## MgCdHg2Se4 (#42)
HSE06 results
V/N: 28.6 Å3/atom

## TaNb2VN4 (#25), 6 GPa
PBEsol results
V/N: 10.0 Å3/atom